{"formula": "monoclinic Cl₂F₄MoNa₂", "sg": "C2/m", "xc": "r2SCAN meta-GGA", "remark": "doubtful", "mean electron effective mass [m_e]": 8.87}
{"formula": "monoclinic S₃SeSn₂Sr₂", "sg": "Cm", "xc": "r2SCAN meta-GGA", "mean electron effective mass [m_e]": 0.16}
{"formula": "monoclinic Hf₂S₈SnZr", "sg": "C2/m", "case": "two-dimensional (2D) nanosheet, 3 monolayers", "xc": "BEEF-vdW", "mean electron effective mass [m_e]": 0.39}
{"formula": "ScSeCl", "sg": "Pmmn", "xc": "HISS", "mean electron effective mass [m_e]": 1.88}
{"formula": "triclinic Al₃Ga₂InP₂Sb₄", "sg": "P1", "xc": "DFT (PBEsol)", "mean electron effective mass [m_e]": 0.08}
{"formula": "monoclinic MoReS₈VW", "sg": "Cm", "xc": "r2SCAN+D3(BJ)", "mean electron effective mass [m_e]": 0.73}
{"formula": "rhombohedral Sc₂Se₃", "sg": "R3̄m", "xc": "r2SCAN+D3(BJ)", "mean electron effective mass [m_e]": 0.63}
{"formula": "triclinic B₂S₂SeTe", "sg": "P1̄", "xc": "DFT-LDA", "remark": "doubtful", "mean electron effective mass [m_e]": 1.04}